Computed values

transition-state theory on r²SCAN+rVV10 run on clean TiN(100), reaction [C2H6N]* + Mo(C6H6)2 → [C2H6N]Mo(C6H6)* + C6H6 at a full inhibitor layer of bis(dimethylamino)dimethylsilane (bound by SiMe2(NMe2)2 → SiC4H12N* + C2H6N*; 1.1 per nm²), surface cell area 1.78 nm², p = 10 Pa (remark: not checked against measurements; a structure isn't fully relaxed; from a constrained structure, not a true saddle; its electronic state is in doubt; other bonds change too; the true top may be higher; with estimated vibrations) finished: log10 of the net rate per site in s⁻¹ at 150 °C, ignoring competing reactions = -16.2, log10 of the net rate per site in s⁻¹ at 250 °C, ignoring competing reactions = -13.1, log10 of the net rate per site in s⁻¹ at 350 °C, ignoring competing reactions = -10.9
transition-state theory on rev-vdW-DF2//r²SCAN+rVV10 run on a-SiO2 slab with 4.1 surface OH per nm², reaction [C2H2N3]* + MoO2Cl2 → Cl* + [C2H2N3]MoO2Cl at a full inhibitor layer of 1,2,4-triazole (bound by triazole + OH* → C2H2N3* + H2O; 3.4 per nm²), surface cell area 1.45 nm², p = 10 Pa (remark: not checked against measurements; from a constrained structure, not a true saddle; one patch of a glass that a learned potential made; the slab has a lower form; with estimated vibrations) finished: log10 of the net rate per site in s⁻¹ at 250 °C, ignoring competing reactions = -9.0, log10 of the net rate per site in s⁻¹ at 400 °C, ignoring competing reactions = -7.0, log10 of the net rate per site in s⁻¹ at 550 °C, ignoring competing reactions = -5.7